{"formula": "α-cristobalite SiO2(101) with 4.9 Si-CH3 per nm²", "case": "surface O atom (bonded to 2 Si; 2.4 Å below the surface's top heavy atom; one of 8 alike)", "xc": "r²SCAN+rVV10", "shortest O–Si bond length [Å]": 1.62, "maximum bond distance r_max(O–Si) [Å]": 1.63}